DFT results

4H-SiC, interstitial W, 4H polytype, charge +1, spin 1/2, about C3v symmetry, nucleus: C with 4 Si at 1.88 to 2.00 Å and 1 W at 2.31 Å, 2.31 Å from the atom with the most spin, mean of 3 alike by DD-PBE0 on HSE06 geometries => isotropic ¹³C hyperfine coupling constant -4.84 MHz, b(¹³C) (where A∥ = a + 2b) 0.32 MHz, local spin population from Voronoi analysis 0.009 electrons
cubic diamond (C), divacancy (V2), charge 0, spin 1, about C2 symmetry, nucleus: C with 3 C at 1.49 to 1.51 Å, 2.73 Å from the atom with the most spin, mean of 2 alike by PBEsol on HSE06 geometries (remark: the ground state is unsure; may be spin-contaminated) => isotropic ¹³C hyperfine coupling constant 56.6 MHz, b(¹³C) (where A∥ = a + 2b) 13.7 MHz, local spin population from Voronoi analysis 0.264 electrons